First-principles data

With SOGGA, we obtain for a substitutional Rh impurity (Rh_Sn) in alpha-tin (Fd-3m) (1 in every 32 substituted) a near-Fermi-level density of states (DOS, window half-width ≈ 0.4 eV) of 0.241 states/eV per atom. With r2SCAN+rVV10, we obtain for a Pb-for-Ge substitution (Pb_Ge) (next to 6 Fe and 3 Mn) in MnFeGe (P31m) (1 in every 9 substituted) a near-Fermi-level density of states (DOS, window half-width ≈ 0.4 eV) of 0.518 states/eV per atom, a spin polarisation near the Fermi level of -52.91 % and a largest on-site spin moment of 3.459 μ_B. With GGA-PBEsol, we obtain for ordered CdS0.6Se0.4 (Immm) (remark: doubtful: it relaxed to a cell whose proportions differ from the given one's by over 8%) a near-Fermi-level density of states (DOS, window half-width ≈ 0.4 eV) of 0.249 states/eV per atom. Calculations on an In-for-Sn substitution (In_Sn) (site 2 of 2) in ZrTaSn2S8 (P2/m) (1 in every 4 substituted) with r2SCAN+D3(BJ) (remark: doubtful: the average over energy may be far from the value at the Fermi level itself, and can even change the other way) yield a near-Fermi-level density of states (DOS, window half-width ≈ 0.4 eV) of 0.323 states/eV per atom. Calculations on a neutral vacant Pd site (Va_Pd) (next to 4 Cu and 8 Pd) in Pd6CuBi (P4/mmm) (32-atom host supercell) with r²SCAN yield a near-Fermi-level density of states (DOS, window half-width ≈ 0.4 eV) of 0.818 states/eV per atom. Calculations on a neutral Pt-on-Pd antisite (Pt_Pd) in Fe3PtPdNi3 (P4mm) (32-atom host supercell) with GGA-PBEsol yield a near-Fermi-level density of states (DOS, window half-width ≈ 0.4 eV) of 1.005 states/eV per atom, a spin polarisation near the Fermi level of -41.07 %, a total magnetization of the cell of 43.93 μ_B and a largest on-site spin moment of 2.920 μ_B. With MVS, we obtain for a neutral vacant Al site (Va_Al) (site 2 of 3) in PtCuAl6 (Pmmm) (32-atom host supercell) a near-Fermi-level density of states (DOS, window half-width ≈ 0.4 eV) of 0.339 states/eV per atom. With r²SCAN, we obtain for a Pt-for-Co substitution (Pt_Co) in ScNbCo4 (F-43m) (1 in every 16 substituted) a near-Fermi-level density of states (DOS, window half-width ≈ 0.4 eV) of 1.212 states/eV per atom.